DFT results

Task: estimate the PBEsol result for the (10-11) surface plane of Rh2Ni3 (#166) (6.7 Å film).
Answer: average distance from each atom to its closest neighbor 2.438 Å, height difference between the highest and lowest nuclei in the film 5.948 Å and separation of the closest pair of atoms 2.371 Å

Q: What does PBEsol give for the (10-10) surface of LiIO3 (P63) (9.4 Å film)?
A: The average distance from each atom to its closest neighbor is 1.849 Å, the height difference between the highest and lowest nuclei in the film is 9.543 Å and the separation of the closest pair of atoms is 1.789 Å.

Task: estimate the r2SCAN result for the (10-10) surface plane of Ni3Ga2Al (#164) (10.5 Å film).
Answer: average distance from each atom to its closest neighbor 2.416 Å, height difference between the highest and lowest nuclei in the film 9.445 Å and separation of the closest pair of atoms 2.314 Å

Task: estimate the HSE06 result for the (100) surface plane of Fr2AgAuCl6 (#139) (10.9 Å film).
Answer: average distance from each atom to its closest neighbor 2.601 Å, height difference between the highest and lowest nuclei in the film 10.82 Å and separation of the closest pair of atoms 2.290 Å

Q: What does r2SCAN give for the (100) surface plane of Pt4Pd4Zn (#139) (8.2 Å film)?
A: The average distance from each atom to its closest neighbor is 2.672 Å, the height difference between the highest and lowest nuclei in the film is 6.794 Å and the separation of the closest pair of atoms is 2.614 Å.

Task: estimate the PBEsol result for a (010)-oriented slab of TiCoAl4 (about 10 Å thick (on the ordered crystal's own axes), with Ge for the outermost Al).
Answer: average distance from each atom to its closest neighbor 2.512 Å, thickness t measured between outermost atomic centres 8.253 Å and nearest-neighbor distance between a substituted site and the rest of the film 2.395 Å

Q: What does r2SCAN give for the (110) surface plane of Sc3Ir2Zn (#123) (6.7 Å film)?
A: The average distance from each atom to its closest neighbor is 2.711 Å, the height difference between the highest and lowest nuclei in the film is 4.692 Å and the separation of the closest pair of atoms is 2.603 Å.

Task: estimate the r2SCAN result for the (111) surface plane of Ni6Zn2C (#225) (16.6 Å film).
Answer: average distance from each atom to its closest neighbor 2.005 Å, height difference between the highest and lowest nuclei in the film 14.85 Å and separation of the closest pair of atoms 1.831 Å

Q: What does r2SCAN give for the (100) surface plane of LaRu2Ge2 (#139) (6.4 Å film)?
A: The average distance from each atom to its closest neighbor is 2.580 Å, the height difference between the highest and lowest nuclei in the film is 4.346 Å and the separation of the closest pair of atoms is 2.379 Å.

Q: What does r2SCAN give for the (001) surface plane of CoCu3Sn6 (#14) (4.6 Å film)?
A: The average distance from each atom to its closest neighbor is 2.524 Å, the height difference between the highest and lowest nuclei in the film is 3.799 Å and the separation of the closest pair of atoms is 2.390 Å.

Q: What does HSE06 give for the (100) surface plane of Mg2ZnO3 (#36) (4.9 Å film)?
A: The average distance from each atom to its closest neighbor is 1.916 Å, the height difference between the highest and lowest nuclei in the film is 3.270 Å and the separation of the closest pair of atoms is 1.894 Å.

Q: What does r2SCAN give for the (11-20) surface plane of In2Al2BAs5 (#160) (4.0 Å film)?
A: The average distance from each atom to its closest neighbor is 2.336 Å, the height difference between the highest and lowest nuclei in the film is 3.026 Å and the separation of the closest pair of atoms is 1.991 Å.

Q: What does PBEsol give for a (11-20) film of TiTaZnC (about 9 Å thick (on the ordered crystal's own axes), with Al for the outermost Ti)?
A: The average distance from each atom to its closest neighbor is 2.169 Å, the thickness t measured between outermost atomic centres is 7.697 Å and the nearest-neighbor distance between a substituted site and the rest of the film is 2.068 Å.

Task: estimate the r2SCAN result for the (100) surface plane of CaAg2Ge2 (#139) (4.3 Å film).
Answer: average distance from each atom to its closest neighbor 2.632 Å, height difference between the highest and lowest nuclei in the film 2.444 Å and separation of the closest pair of atoms 2.464 Å

Task: estimate the PBEsol result for a (110)-oriented slab of Co3Pt2Al (about 8 Å thick ({110} on the underlying tetragonal axes), with Ti for the outermost Al).
Answer: average distance from each atom to its closest neighbor 2.443 Å, thickness t measured between outermost atomic centres 6.285 Å and nearest-neighbor distance between a substituted site and the rest of the film 2.446 Å

Task: estimate the r2SCAN result for the (0001) surface plane of Mn2Ga2Si (#164) (10.0 Å film).
Answer: average distance from each atom to its closest neighbor 2.473 Å, height difference between the highest and lowest nuclei in the film 8.872 Å and separation of the closest pair of atoms 2.354 Å

Q: What does PBEsol give for a (110)-oriented slab of ZnAl3 (about 8 Å thick ({100} on the underlying cubic axes), with Cd for the outermost Al)?
A: The average distance from each atom to its closest neighbor is 2.762 Å, the thickness t measured between outermost atomic centres is 6.857 Å and the nearest-neighbor distance between a substituted site and the rest of the film is 2.747 Å.

Task: estimate the r2SCAN result for the (11-20) surface plane of CoNiCu2 (#187) (7.4 Å film).
Answer: average distance from each atom to its closest neighbor 2.392 Å, height difference between the highest and lowest nuclei in the film 6.130 Å and separation of the closest pair of atoms 2.340 Å

Q: What does PBEsol give for the (101) surface plane of Mn3B2 (#127) (5.1 Å film)?
A: The average distance from each atom to its closest neighbor is 1.955 Å, the height difference between the highest and lowest nuclei in the film is 4.561 Å and the separation of the closest pair of atoms is 1.784 Å.

Task: estimate the r2SCAN result for the (100) surface plane of NbRu3 (#139) (5.8 Å film).
Answer: average distance from each atom to its closest neighbor 2.657 Å, height difference between the highest and lowest nuclei in the film 3.753 Å and separation of the closest pair of atoms 2.647 Å

Q: What does PBEsol give for a (10-10)-oriented slab of Mg3Y3Pd2Au (about 13 Å thick (on the ordered crystal's own axes), with Sc for the outermost Y)?
A: The average distance from each atom to its closest neighbor is 2.779 Å, the thickness t measured between outermost atomic centres is 10.94 Å and the nearest-neighbor distance between a substituted site and the rest of the film is 2.676 Å.

Task: estimate the PBEsol result for the (100) surface plane of D022 vanadium trialuminide (7.5 Å film).
Answer: average distance from each atom to its closest neighbor 2.638 Å, height difference between the highest and lowest nuclei in the film 5.758 Å and separation of the closest pair of atoms 2.576 Å

Task: estimate the r2SCAN result for the (11-20) surface of CaRhSb2 (R3m) (6.4 Å film).
Answer: average distance from each atom to its closest neighbor 2.749 Å, height difference between the highest and lowest nuclei in the film 4.914 Å and separation of the closest pair of atoms 2.582 Å

Task: estimate the r2SCAN result for the (10-10) surface plane of ScPd2In2 (#164) (11.8 Å film).
Answer: average distance from each atom to its closest neighbor 2.710 Å, height difference between the highest and lowest nuclei in the film 10.56 Å and separation of the closest pair of atoms 2.653 Å